Simulation summary

| Crystal | Space group | Theory | Result |
|---|---|---|---|
| LaCo<sub>3</sub>Sn<sub>2</sub> | No. 194 | r2SCAN meta-GGA | unscreened Drude ħω_p 2.70 eV; smallest principal Drude plasma energy ħω_p 1.96 eV; position of the lowest plasmon resonance 13.74 eV; plasmonic quality factor −ε<sub>1</sub>/ε<sub>2</sub> at 633 nm 0.11; solar absorptance at zero transmittance 44 %; visible light transmittance of a 10 nm film 32 % |
| Ti<sub>3</sub>MoB<sub>4</sub> | No. 6 | r2SCAN meta-GGA | unscreened Drude ħω_p 3.57 eV; smallest principal Drude plasma energy ħω_p 2.61 eV; position of the lowest plasmon resonance 22.17 eV; solar absorptance at zero transmittance 47 %; visible light transmittance of a 10 nm film 21 %; spectral width of the hyperbolic regime 0.00 eV |
| Y<sub>4</sub>Rh<sub>3</sub>Ag | No. 123 | r2SCAN meta-GGA | unscreened Drude ħω_p 4.63 eV; smallest principal Drude plasma energy ħω_p 4.28 eV; position of the lowest plasmon resonance 11.53 eV; plasmonic quality factor −ε<sub>1</sub>/ε<sub>2</sub> at 633 nm 0.68; solar absorptance at zero transmittance 39 %; visible light transmittance of a 10 nm film 49 % |
| Y<sub>4</sub>Ir<sub>4</sub>Ga | No. 12 | r2SCAN meta-GGA | unscreened Drude ħω_p 2.81 eV; smallest principal Drude plasma energy ħω_p 2.02 eV; position of the lowest plasmon resonance 12.75 eV; plasmonic quality factor −ε<sub>1</sub>/ε<sub>2</sub> at 633 nm 0.03; solar absorptance at zero transmittance 44 %; visible light transmittance of a 10 nm film 26 % |
| lead metastannate (PbSnO<sub>3</sub>) | No. 227 | r2SCAN meta-GGA | unscreened Drude ħω_p 1.50 eV; position of the lowest plasmon resonance 20.67 eV; solar absorptance at zero transmittance 82 %; visible light transmittance of a 10 nm film 78 %; average imaginary part of the interband relative permittivity (800–2500 nm) 3.9 |
| Sc<sub>6</sub>Sn<sub>2</sub>B | No. 225 | r2SCAN meta-GGA | unscreened Drude ħω_p 2.60 eV; position of the lowest plasmon resonance 14.46 eV; solar absorptance at zero transmittance 53 %; visible light transmittance of a 10 nm film 26 %; average imaginary part of the interband relative permittivity (800–2500 nm) 16 |
| V<sub>3</sub>Mo<sub>4</sub> | No. 148 | r2SCAN meta-GGA | unscreened Drude ħω_p 7.19 eV; smallest principal Drude plasma energy ħω_p 7.06 eV; position of the lowest plasmon resonance 11.22 eV; plasmonic quality factor −ε<sub>1</sub>/ε<sub>2</sub> at 633 nm 0.05; solar absorptance at zero transmittance 33 %; visible light transmittance of a 10 nm film 15 % |
| Sr<sub>2</sub>Pd<sub>3</sub>Ag | No. 166 | r2SCAN meta-GGA | unscreened Drude ħω_p 3.95 eV; smallest principal Drude plasma energy ħω_p 3.81 eV; position of the lowest plasmon resonance 7.40 eV; plasmonic quality factor −ε<sub>1</sub>/ε<sub>2</sub> at 633 nm 0.04; solar absorptance at zero transmittance 45 %; visible light transmittance of a 10 nm film 27 % |
| YNi<sub>2</sub>Al<sub>3</sub> | No. 191 | r2SCAN meta-GGA | unscreened Drude ħω_p 4.72 eV; smallest principal Drude plasma energy ħω_p 4.43 eV; position of the lowest plasmon resonance 15.68 eV; solar absorptance at zero transmittance 44 %; visible light transmittance of a 10 nm film 30 %; spectral width of the hyperbolic regime 0.00 eV |
| Ba<sub>12</sub>In<sub>3</sub>O<sub>4</sub> | No. 204 | r2SCAN+rVV10 | unscreened Drude ħω_p 1.71 eV; position of the lowest plasmon resonance 5.99 eV; solar absorptance at zero transmittance 58 %; visible light transmittance of a 10 nm film 45 %; average imaginary part of the interband relative permittivity (800–2500 nm) 18 |
| Pd<sub>8</sub>Pt<sub>2</sub>Al | No. 12 | r2SCAN meta-GGA | unscreened Drude ħω_p 4.12 eV; smallest principal Drude plasma energy ħω_p 3.80 eV; plasmonic quality factor −ε<sub>1</sub>/ε<sub>2</sub> at 633 nm 0.85; solar absorptance at zero transmittance 26 %; visible light transmittance of a 10 nm film 22 %; spectral width of the hyperbolic regime 0.00 eV |
| Fe<sub>3</sub>Co<sub>4</sub> | No. 166 | r2SCAN meta-GGA | unscreened Drude ħω_p 6.99 eV; smallest principal Drude plasma energy ħω_p 6.83 eV; position of the lowest plasmon resonance 8.80 eV; solar absorptance at zero transmittance 36 %; visible light transmittance of a 10 nm film 26 %; spectral width of the hyperbolic regime 0.00 eV |
| Nb<sub>2</sub>MoFe | No. 123 | r2SCAN meta-GGA | unscreened Drude ħω_p 6.00 eV; position of the lowest plasmon resonance 11.96 eV; solar absorptance at zero transmittance 37 %; visible light transmittance of a 10 nm film 14 %; spectral width of the hyperbolic regime 0.00 eV; average imaginary part of the interband relative permittivity (800–2500 nm) 40 |
| ScZr2Ga | P4/mmm | r2SCAN meta-GGA | unscreened Drude ħω_p 3.29 eV; smallest principal Drude plasma energy ħω_p 3.23 eV; position of the lowest plasmon resonance 14.63 eV; plasmonic quality factor −ε<sub>1</sub>/ε<sub>2</sub> at 633 nm 0.43; solar absorptance at zero transmittance 38 %; visible light transmittance of a 10 nm film 25 % |
| Ti<sub>2</sub>RuPd | No. 123 | r2SCAN meta-GGA | unscreened Drude ħω_p 4.95 eV; smallest principal Drude plasma energy ħω_p 4.76 eV; position of the lowest plasmon resonance 11.17 eV; solar absorptance at zero transmittance 43 %; visible light transmittance of a 10 nm film 27 %; spectral width of the hyperbolic regime 0.00 eV |
| RhPdPt2 | P4/mmm | r2SCAN meta-GGA | unscreened Drude ħω_p 7.06 eV; smallest principal Drude plasma energy ħω_p 6.45 eV; plasmonic quality factor −ε<sub>1</sub>/ε<sub>2</sub> at 633 nm 0.93; solar absorptance at zero transmittance 21 %; visible light transmittance of a 10 nm film 16 %; spectral width of the hyperbolic regime 0.00 eV |
| Sr2Ag5Ga2 | P4/mmm | r2SCAN meta-GGA | unscreened Drude ħω_p 4.87 eV; smallest principal Drude plasma energy ħω_p 4.79 eV; position of the lowest plasmon resonance 9.01 eV; plasmonic quality factor −ε<sub>1</sub>/ε<sub>2</sub> at 633 nm 0.47; solar absorptance at zero transmittance 32 %; visible light transmittance of a 10 nm film 30 % |
| Mg4ZrNb3N8 | R-3m | r2SCAN meta-GGA | unscreened Drude ħω_p 4.35 eV; smallest principal Drude plasma energy ħω_p 2.60 eV; position of the lowest plasmon resonance 1.76 eV; optical transparency window width ΔE above the plasmon 0.57 eV; solar absorptance at zero transmittance 56 %; visible light transmittance of a 10 nm film 84 % |
| NbW<sub>5</sub> | No. 65 | r2SCAN meta-GGA | unscreened Drude ħω_p 6.98 eV; smallest principal Drude plasma energy ħω_p 6.76 eV; position of the lowest plasmon resonance 15.50 eV; plasmonic quality factor −ε<sub>1</sub>/ε<sub>2</sub> at 633 nm 0.10; solar absorptance at zero transmittance 37 %; visible light transmittance of a 10 nm film 19 % |
| La3Pd2In3 | P-62m | r2SCAN meta-GGA | unscreened Drude ħω_p 3.25 eV; smallest principal Drude plasma energy ħω_p 2.67 eV; position of the lowest plasmon resonance 11.82 eV; plasmonic quality factor −ε<sub>1</sub>/ε<sub>2</sub> at 633 nm 0.28; solar absorptance at zero transmittance 41 %; visible light transmittance of a 10 nm film 31 % |
| MgAgInSn | No. 8 | r2SCAN meta-GGA | unscreened Drude ħω_p 4.75 eV; smallest principal Drude plasma energy ħω_p 3.22 eV; position of the lowest plasmon resonance 11.38 eV; plasmonic quality factor −ε<sub>1</sub>/ε<sub>2</sub> at 633 nm 0.18; solar absorptance at zero transmittance 32 %; visible light transmittance of a 10 nm film 13 % |
| Sr<sub>3</sub>In<sub>3</sub>Al<sub>2</sub> | No. 12 | r2SCAN meta-GGA | unscreened Drude ħω_p 3.46 eV; smallest principal Drude plasma energy ħω_p 3.02 eV; position of the lowest plasmon resonance 10.52 eV; plasmonic quality factor −ε<sub>1</sub>/ε<sub>2</sub> at 633 nm 0.21; solar absorptance at zero transmittance 39 %; visible light transmittance of a 10 nm film 27 % |
| YMg<sub>2</sub>Au<sub>2</sub>Zn<sub>2</sub> | No. 166 | r2SCAN meta-GGA | unscreened Drude ħω_p 5.51 eV; smallest principal Drude plasma energy ħω_p 4.34 eV; position of the lowest plasmon resonance 11.52 eV; plasmonic quality factor −ε<sub>1</sub>/ε<sub>2</sub> at 633 nm 1.4; solar absorptance at zero transmittance 30 %; visible light transmittance of a 10 nm film 49 % |
| Y2ScAl6 | P6/mmm | r2SCAN meta-GGA | unscreened Drude ħω_p 4.60 eV; smallest principal Drude plasma energy ħω_p 3.83 eV; position of the lowest plasmon resonance 14.80 eV; solar absorptance at zero transmittance 44 %; visible light transmittance of a 10 nm film 23 %; spectral width of the hyperbolic regime 0.00 eV |
| Ti3AuN | Cmcm, #63 | r2SCAN meta-GGA | unscreened Drude ħω_p 3.06 eV; smallest principal Drude plasma energy ħω_p 2.09 eV; position of the lowest plasmon resonance 14.18 eV; plasmonic quality factor −ε<sub>1</sub>/ε<sub>2</sub> at 633 nm 0.04; solar absorptance at zero transmittance 44 %; visible light transmittance of a 10 nm film 23 % |
| Mg<sub>2</sub>Au<sub>3</sub>Al | No. 65 | r2SCAN meta-GGA | unscreened Drude ħω_p 7.94 eV; smallest principal Drude plasma energy ħω_p 7.22 eV; position of the lowest plasmon resonance 14.98 eV; plasmonic quality factor −ε<sub>1</sub>/ε<sub>2</sub> at 633 nm 1.3; solar absorptance at zero transmittance 17 %; visible light transmittance of a 10 nm film 18 % |
| Ba3Zn2Sn7 | Cmmm | r2SCAN meta-GGA | unscreened Drude ħω_p 3.35 eV; smallest principal Drude plasma energy ħω_p 2.31 eV; position of the lowest plasmon resonance 11.36 eV; plasmonic quality factor −ε<sub>1</sub>/ε<sub>2</sub> at 633 nm 0.35; solar absorptance at zero transmittance 36 %; visible light transmittance of a 10 nm film 26 % |
| Ti<sub>4</sub>GaC<sub>2</sub>Sb | No. 187 | r2SCAN meta-GGA | unscreened Drude ħω_p 3.91 eV; smallest principal Drude plasma energy ħω_p 1.89 eV; position of the lowest plasmon resonance 17.01 eV; plasmonic quality factor −ε<sub>1</sub>/ε<sub>2</sub> at 633 nm 0.18; solar absorptance at zero transmittance 43 %; visible light transmittance of a 10 nm film 30 % |
| Y<sub>3</sub>Pd<sub>12</sub>Sn | No. 123 | r2SCAN meta-GGA | unscreened Drude ħω_p 3.43 eV; smallest principal Drude plasma energy ħω_p 2.97 eV; position of the lowest plasmon resonance 9.48 eV; solar absorptance at zero transmittance 47 %; visible light transmittance of a 10 nm film 21 %; spectral width of the hyperbolic regime 0.00 eV |
| ZrTiMo | No. 74 | r2SCAN meta-GGA | unscreened Drude ħω_p 3.80 eV; smallest principal Drude plasma energy ħω_p 3.17 eV; position of the lowest plasmon resonance 10.39 eV; solar absorptance at zero transmittance 36 %; visible light transmittance of a 10 nm film 12 %; spectral width of the hyperbolic regime 0.00 eV |
| WNiIr<sub>2</sub> | No. 47 | r2SCAN meta-GGA | unscreened Drude ħω_p 5.70 eV; smallest principal Drude plasma energy ħω_p 4.19 eV; solar absorptance at zero transmittance 35 %; visible light transmittance of a 10 nm film 11 %; spectral width of the hyperbolic regime 0.00 eV; average imaginary part of the interband relative permittivity (800–2500 nm) 44 |
| AgPd<sub>2</sub>Te<sub>4</sub> | No. 227 | r2SCAN+rVV10 | unscreened Drude ħω_p 2.87 eV; position of the lowest plasmon resonance 8.07 eV; plasmonic quality factor −ε<sub>1</sub>/ε<sub>2</sub> at 633 nm 0.11; solar absorptance at zero transmittance 43 %; visible light transmittance of a 10 nm film 30 %; average imaginary part of the interband relative permittivity (800–2500 nm) 32 |